Calculated properties

PdInSn (space group P42/mmc), (201) surface by r²SCAN → surface energy per unit area 0.81 J/m²
Rh₂Ge₃Te₃ (space group No. 148), (101̄1) surface by r²SCAN → vacuum work function 4.70 eV
Tl₂MgB₄O₁₀ (space group No. 14) by r²SCAN → crystallographic density D_x 6.84 g/cc, ΔE vs. competing phases 21 meV/atom, E_coh per atom 5.59 eV atom⁻¹
Ag₂MgSnO₄ (silver magnesium tin oxide) (space group No. 15) by r2SCAN+rVV10 → magnetic moment 0.00 μB/atom